DFT results

At the r2SCAN+rVV10 level, the band of the antisymmetric deformation of SiH3 bonded to Ge (2 modes per cell) at the reacting site after the step SiH3Cl(g) → SiH3* + Cl* (at neighbouring atoms of two dimers in one row (bare Ge and bare Ge)) on otherwise H-covered Si(001)-2×1 (2.4 nm² cell) (remark: not checked against measurements; this method's intensities are noisy on Si and Ge, and weak ones by twofold or more; the product may have lower forms) shows an IIR per cell (E ⊥ surface) of 2.9 km/mol.
At the PBEsol level, the band of the Si-O stretch of O bonded to Hf and Si (mixed with the Hf-O stretch of O bonded to Hf and Si; motion of the slab's own bonds; one mode per cell) at the reacting site after the step O-Hf(C5H5)(NMe2)2* → O-HfH(C5H5)(NMe2)* + MeN=CH2 (earlier: HfCp(NMe2)3 binds at O-H and loses NMe2 as HNMe2) on Q³ α-cristobalite SiO2(101) surface (4.9 SiOH nm⁻²) (1.6 nm² cell) (remark: not checked against measurements; the product may have lower forms) shows an IIR per cell (E ⊥ surface) of 380 km/mol.